Hf2CS [#160], N_S, with 25% nitrogen; AM05; density of states within about 0.4 eV of the Fermi level 0.211 states/eV per atom